B2C5U5 (Cmmm, No. 65); r2SCAN meta-GGA; density 12.57 g/cm³; energy above competing phases 29 meV/atom; cohesive energy 6.85 eV/atom; states at Fermi level 0.72 per eV per atom